bcc-Mo(110) + 1 Ti adatom/cell, lateral cell area of 112 Å² by r²SCAN -> mean interatomic distance of bonded Mo–Ti pairs linking added atoms and substrate 2.67 Å